First-principles data

r²SCAN gives neutral hydrogen in an interstitial position in yttrium ruthenium cobalt silicide (Y2RuCoSi2) in P-4m2, tetragonal (supercell size: 24 atoms) a density of states within about 0.4 eV of the Fermi level of 0.486 states/eV per atom. r2SCAN+rVV10 gives a sheet of NbW2S3Te3 in Cm (3 layers) a density of states within about 0.2 eV of the Fermi level of 0.386 states/eV per atom. HSE predicts that a (11-20)-oriented surface of Hf-Ti-Ni compound HfTiNi2 in R-3m, rhombohedral (4.1 Å thick) has a work function of 3.62 eV. vdW-DF-cx predicts that a (110)-oriented surface of indium copper oxide (InCu3O2) in Cmce, orthorhombic (9.2 Å thick) has an electron affinity of 4.06 eV. HSE gives a (11-20)-oriented surface of sodium strontium oxide (Na2SrO2) in P-3m1, trigonal (7.5 Å thick) a theoretical smallest direct gap of 3.036 eV. r²SCAN gives the (11-20) surface of MgYAu2Zn2 in P-3m1 (8.9 Å film) a density of states within about 0.2 eV of the Fermi level of 0.465 states/eV per atom. optPBE-vdW gives strontium calcium copper phosphide (SrCaCu2P2) in P-3m1, trigonal a density of states within about 0.4 eV of the Fermi level of 0.174 states/eV per atom. r²SCAN gives LaAuAl5Ga in P4mm a volume of 19.6 Å³ per atom. GGA-PBEsol gives a (100)-oriented surface of Mn-Au-Zn compound MnAuZn2 in I-4m2, tetragonal (8.0 Å thick) a work function of 4.46 eV. MACE-MPA-0 (machine-learned potential) predicts that the Zr-Ti-Zn compound Zr4TiZn in Cmmm, orthorhombic has a bulk modulus of 93 GPa. r²SCAN predicts that the Zr-Hf-Co compound ZrHf4Co in P4/mmm, tetragonal has a volume of 20.1 Å³ per atom. r²SCAN gives a (11-20)-oriented surface of Pt-Au compound PtAu2 in P-3m1, trigonal (7.1 Å thick) a mean distance to the nearest neighbour of 2.738 Å, a distance between the film's outermost nuclei of 5.731 Å and a shortest distance between two atoms of 2.589 Å.